1. Ge3Bi12Si2Te19 [P31m], far pair: LAK calculated E_gap (HOMO-LUMO) 0.000 eV
2. YVO4 [I41/amd], Re substituting for Y, 1 in 8: r2SCANh calculated E_gap (HOMO-LUMO) 1.779 eV, net magnetic moment of the simulation cell (spin only) 4 Bohr magnetons, maximum local spin moment 1.679 Bohr magnetons
3. Hg5ZnSeTe5 [P1], As substituting for Te (site 4 of 5), 1 in 15: r2SCAN+SOC calculated E_gap (HOMO-LUMO) 0.000 eV
4. Pb2Sn2SeTe3 [P1], neutral vacant Te site (site 2 of 3), 32-atom cell: PBEsol calculated E_gap (HOMO-LUMO) 0.092 eV